Within r²SCAN, the recoil ejection of Mo from the surface of initially bare Mo(110), then modified (added H: 10.7 per nm²) (kick along the outward normal to the Mo atom, which has 10 Mo-Mo and 3 Mo-H bonds to the surface and lies 1.06 Å below the highest atom, 0.84 nm² cell at 0 K) (remark: this method missed its lab check on differences between elements' cohesive energies) is found to have a frozen-atom removal energy (to take neutral Mo far away with every atom frozen) of 7.97 eV.